{"formula": "tetragonal Ce2CuRuSi2", "sg": "P-4m2, no. 115", "case": "+1.5% biaxial strain in the (001) plane", "xc": "GGA-PBEsol", "strain normal to the (001) plane [%]": -1.305}
{"formula": "tetragonal Y4Hf3", "sg": "I4/mmm, no. 139", "case": "+1% biaxial strain in the (001) plane", "xc": "r²SCAN", "strain normal to the (001) plane [%]": -1.325}
{"formula": "tetragonal UFe2Si2", "sg": "I4/mmm, no. 139", "case": "+1.5% biaxial strain in the (001) plane", "xc": "GGA-PBEsol", "strain normal to the (001) plane [%]": -0.951}
{"formula": "tetragonal Zr8Rh2FeNi", "sg": "P4212, no. 90", "case": "-2.25% biaxial strain in the (001) plane", "xc": "r²SCAN", "strain normal to the (001) plane [%]": 2.216}